First-principles data

Formula, Symmetry, Case, Method, Energy of formation [eV per atom], measured
SnMoSe5, "P1, No. 1", -, r2SCAN+rVV10, -0.4, -
Sr2LuMn2FeO9, "Pnma, No. 62", -, r2SCAN+U, -2.6, -
Cs4Sb2IBr2Cl9, I-4m2, -, DFT-r2SCAN, -1.5, -
Fe2CuGe, I4/mmm, -, DFT-r2SCAN, 0.0, -
Zn2W3O8, R3m, no spin, DFT-r2SCAN, -1.9, -
MgWMo2Se6, "P-1, No. 2", -, r2SCAN+rVV10, -0.7, -
Mn2Ga6P, P4/mmm, -, DFT-r2SCAN, 0.2, -
InGe2, "P-3m1, No. 164", -, DFT-r2SCAN, 0.0, -
Mo2CoNi3Si3, "Pnma, No. 62", -, DFT-r2SCAN, -0.4, -
MgPd5P4, "P2/m, No. 10", -, r2SCAN+rVV10, -0.4, -
VPO5, P-1, -, DFT-r2SCAN, -2.2, VPO5 (phase not stated): formation enthalpy = -1658.5 kJ/mol (298 K)
MgAl2SbAsSe4, "R3m, No. 160", -, vdW-DF3-opt2, -0.7, -